Computed values

1. BaZrN2 [P4/nmm]: r²SCAN splitting between the top two valence bands at the VBM 0.00 eV, smallest vertical gap to the next band up among states near the conduction band edge 0.34 eV, closest approach in energy of the top valence band to the next lower band around the VBM 0.00 eV
2. tetragonal Cs2PbI2Br2 [I4/mmm, #139]: r2SCAN+rVV10 splitting between the top two valence bands at the VBM 0.84 eV, smallest vertical gap to the next band up among states near the conduction band edge 0.00 eV, closest approach in energy of the top valence band to the next lower band around the VBM 0.75 eV, splitting between the spin-up and spin-down conduction band minima 0.00 eV, splitting between the spin-up and spin-down valence band maxima 0.00 eV
3. K2Mn2AsP [P4mm]: r²SCAN splitting between the top two valence bands at the VBM 0.00 eV, smallest vertical gap to the next band up among states near the conduction band edge 0.01 eV, closest approach in energy of the top valence band to the next lower band around the VBM 0.00 eV
4. orthorhombic Cd2Ga5As5I4 [Imm2, #44]: r2SCAN+rVV10 splitting between the top two valence bands at the VBM 0.47 eV, smallest vertical gap to the next band up among states near the conduction band edge 0.39 eV, closest approach in energy of the top valence band to the next lower band around the VBM 0.32 eV, average in-plane electron effective mass 0.11 m₀
5. monoclinic ThSe2Cl2 [C2/m, #12]: r2SCAN+rVV10 splitting between the top two valence bands at the VBM 0.73 eV, smallest vertical gap to the next band up among states near the conduction band edge 0.77 eV, closest approach in energy of the top valence band to the next lower band around the VBM 0.58 eV, electron mass mn* along the lightest direction parallel to the layers 0.24 m₀, in-plane m*e,max/m*e,min 105.7
6. monoclinic HfZr2Cl6 [Cm, #8]: r2SCAN+rVV10 splitting between the top two valence bands at the VBM 0.01 eV, smallest vertical gap to the next band up among states near the conduction band edge 0.03 eV, closest approach in energy of the top valence band to the next lower band around the VBM 0.00 eV, average in-plane mh* 0.45 m₀
7. orthorhombic Bi2ZnO4 [I222, #23]: r²SCAN splitting between the top two valence bands at the VBM 0.24 eV, smallest vertical gap to the next band up among states near the conduction band edge 0.01 eV, closest approach in energy of the top valence band to the next lower band around the VBM 0.09 eV
8. tetragonal Li4CuCl5 [I4/mmm, #139]: r2SCAN+rVV10 splitting between the top two valence bands at the VBM 0.50 eV, smallest vertical gap to the next band up among states near the conduction band edge 2.21 eV, closest approach in energy of the top valence band to the next lower band around the VBM 0.40 eV, splitting between the spin-up and spin-down conduction band minima 0.00 eV, splitting between the spin-up and spin-down valence band maxima 0.00 eV
9. trigonal Zn2P2Se6 [P-31c, #163]: r2SCAN+rVV10 splitting between the top two valence bands at the VBM 0.00 eV, smallest vertical gap to the next band up among states near the conduction band edge 0.32 eV, closest approach in energy of the top valence band to the next lower band around the VBM 0.00 eV, splitting between the spin-up and spin-down conduction band minima 0.00 eV, splitting between the spin-up and spin-down valence band maxima 0.00 eV, average in-plane mh* 0.47 m₀
10. monoclinic ScTeCl [C2/m, #12]: r2SCAN+rVV10 splitting between the top two valence bands at the VBM 0.45 eV, smallest vertical gap to the next band up among states near the conduction band edge 0.05 eV, closest approach in energy of the top valence band to the next lower band around the VBM 0.28 eV, minimum in-plane hole mass mh* 0.26 m₀, ratio of largest to smallest in-plane hole effective mass 5.1
11. rhombohedral SnP2S6 [R3, #146]: r²SCAN splitting between the top two valence bands at the VBM 0.09 eV, smallest direct gap between the first and second conduction bands near the band edge 2.25 eV, closest approach in energy of the top valence band to the next lower band around the VBM 0.02 eV
12. GaSbCl [P-3m1]: r2SCAN+rVV10 splitting between the top two valence bands at the VBM 0.00 eV, smallest vertical gap to the next band up among states near the conduction band edge 0.37 eV, closest approach in energy of the top valence band to the next lower band around the VBM 0.00 eV, average in-plane electron effective mass 0.09 m₀
13. rhombohedral MgAl2Te4 [R-3m, #166]: r²SCAN splitting between the top two valence bands at the VBM 0.24 eV, smallest vertical gap to the next band up among states near the conduction band edge 0.36 eV, closest approach in energy of the top valence band to the next lower band around the VBM 0.00 eV, r2SCAN-calculated average conduction-band effective mass parallel to the layers 0.19 m₀
14. CuMg2I2Br3 [P21/m]: r2SCAN+rVV10 splitting between the top two valence bands at the VBM 0.54 eV, smallest vertical gap to the next band up among states near the conduction band edge 0.68 eV, closest approach in energy of the top valence band to the next lower band around the VBM 0.46 eV, minimum in-plane hole mass mh* 0.40 m₀, ratio of largest to smallest in-plane hole effective mass 124.9
15. tetragonal MgZnO2 [I41/amd, #141]: GGA-PBE splitting between the top two valence bands at the VBM 0.02 eV
16. double perovskite Cs2InSbCl6: a calculation of effective masses (r2SCAN on HSE06's structure, without spin-orbit coupling) (remark: or more) splitting between the top two valence bands at the VBM 3.00 eV, closest approach in energy of the top valence band to the next lower band around the VBM 3.00 eV
17. 3R-ZrCl2 [R3m, #160]: r2SCAN+rVV10 splitting between the top two valence bands at the VBM 3.00 eV, smallest vertical gap to the next band up among states near the conduction band edge 0.53 eV, closest approach in energy of the top valence band to the next lower band around the VBM 3.00 eV, max(⟨me*⟩, ⟨mh*⟩) 0.86 m₀
18. tetragonal KAgSe [P4/nmm, #129]: r2SCAN+rVV10 splitting between the top two valence bands at the VBM 0.00 eV, smallest vertical gap to the next band up among states near the conduction band edge 2.06 eV, closest approach in energy of the top valence band to the next lower band around the VBM 0.00 eV, max(⟨me*⟩, ⟨mh*⟩) 0.89 m₀, contrast in directionality between electrons and holes 8.3
19. Li10Hf2MoN8 [P21/m]: r²SCAN splitting between the top two valence bands at the VBM 0.05 eV, smallest vertical gap to the next band up among states near the conduction band edge 0.12 eV, closest approach in energy of the top valence band to the next lower band around the VBM 0.00 eV, splitting between the spin-up and spin-down conduction band minima 0.00 eV, splitting between the spin-up and spin-down valence band maxima 0.00 eV
20. rhombohedral YOBr [R-3m, #166]: r²SCAN splitting between the top two valence bands at the VBM 0.00 eV, smallest vertical gap to the next band up among states near the conduction band edge 1.42 eV, closest approach in energy of the top valence band to the next lower band around the VBM 0.00 eV, average effective mass of the heavier carrier (r2SCAN) 2.08 m₀, max(me*, mh*)/min(me*, mh*) from r2SCAN mean effective masses 1.68
21. monoclinic Li5CdO3 [P21/m, #11]: a calculation of effective masses (r2SCAN on HSE06's structure, without spin-orbit coupling) splitting between the top two valence bands at the VBM 0.70 eV, smallest vertical gap to the next band up among states near the conduction band edge 0.89 eV, closest approach in energy of the top valence band to the next lower band around the VBM 0.35 eV, splitting between the spin-up and spin-down conduction band minima 0.00 eV, splitting between the spin-up and spin-down valence band maxima 0.00 eV, average effective mass of the heavier carrier (r2SCAN) 1.02 m₀
22. YH2Br [R-3m]: r2SCAN+rVV10 splitting between the top two valence bands at the VBM 1.98 eV, smallest vertical gap to the next band up among states near the conduction band edge 0.35 eV, closest approach in energy of the top valence band to the next lower band around the VBM 1.63 eV, max(⟨me*⟩, ⟨mh*⟩) 0.84 m₀, electron–hole mass asymmetry (larger mean mass divided by smaller) 2.91
23. rhombohedral Mg4O3(CN2) [R-3m, #166]: r²SCAN splitting between the top two valence bands at the VBM 0.00 eV, smallest vertical gap to the next band up among states near the conduction band edge 1.48 eV, closest approach in energy of the top valence band to the next lower band around the VBM 0.00 eV
24. orthorhombic W2SBr2 [Cmcm, #63]: r2SCAN+rVV10 splitting between the top two valence bands at the VBM 0.69 eV, smallest vertical gap to the next band up among states near the conduction band edge 0.10 eV, closest approach in energy of the top valence band to the next lower band around the VBM 0.51 eV, splitting between the spin-up and spin-down conduction band minima 0.00 eV, splitting between the spin-up and spin-down valence band maxima 0.00 eV, average in-plane mh* 0.39 m₀
25. orthorhombic HfNI [Pmmn, #59]: r2SCAN+rVV10 splitting between the top two valence bands at the VBM 0.25 eV, smallest vertical gap to the next band up among states near the conduction band edge 1.53 eV, closest approach in energy of the top valence band to the next lower band around the VBM 0.19 eV, average in-plane electron effective mass 0.30 m₀
26. Pb2GaNbO6 [Amm2]: r²SCAN splitting between the top two valence bands at the VBM 1.42 eV, smallest vertical gap to the next band up among states near the conduction band edge 0.24 eV, closest approach in energy of the top valence band to the next lower band around the VBM 1.24 eV, splitting between the spin-up and spin-down conduction band minima 0.00 eV, splitting between the spin-up and spin-down valence band maxima 0.00 eV
27. α-Li3BN2: r²SCAN splitting between the top two valence bands at the VBM 0.00 eV, smallest vertical gap to the next band up among states near the conduction band edge 0.00 eV, closest approach in energy of the top valence band to the next lower band around the VBM 0.00 eV, splitting between the spin-up and spin-down conduction band minima 0.00 eV, splitting between the spin-up and spin-down valence band maxima 0.00 eV
28. tetragonal CsZnP [P4/nmm, #129]: r2SCAN+rVV10 splitting between the top two valence bands at the VBM 0.00 eV, smallest vertical gap to the next band up among states near the conduction band edge 1.10 eV, closest approach in energy of the top valence band to the next lower band around the VBM 0.00 eV, splitting between the spin-up and spin-down conduction band minima 0.00 eV, splitting between the spin-up and spin-down valence band maxima 0.00 eV, average in-plane mh* 0.36 m₀
29. Ag2ZnTeI2 [P3m1]: r2SCAN+rVV10 splitting between the top two valence bands at the VBM 0.00 eV, smallest vertical gap to the next band up among states near the conduction band edge 0.38 eV, closest approach in energy of the top valence band to the next lower band around the VBM 0.00 eV, splitting between the spin-up and spin-down conduction band minima 0.00 eV, splitting between the spin-up and spin-down valence band maxima 0.00 eV
30. tetragonal SrTiN2 [P4/nmm, #129]: r²SCAN splitting between the top two valence bands at the VBM 0.00 eV, smallest vertical gap to the next band up among states near the conduction band edge 1.65 eV, closest approach in energy of the top valence band to the next lower band around the VBM 0.00 eV, max(⟨me*⟩, ⟨mh*⟩) 0.60 m₀
31. rhombohedral ZnBeP2Se6 [R3, #146]: r2SCAN+rVV10 splitting between the top two valence bands at the VBM 0.58 eV, smallest vertical gap to the next band up among states near the conduction band edge 0.66 eV, closest approach in energy of the top valence band to the next lower band around the VBM 0.32 eV, average in-plane mh* 0.59 m₀
32. trigonal Cd3PCl3 [P-3m1, #164]: r2SCAN+rVV10 splitting between the top two valence bands at the VBM 0.22 eV, smallest vertical gap to the next band up among states near the conduction band edge 1.34 eV, closest approach in energy of the top valence band to the next lower band around the VBM 0.00 eV, limited electron density-of-states effective mass 0.28 m₀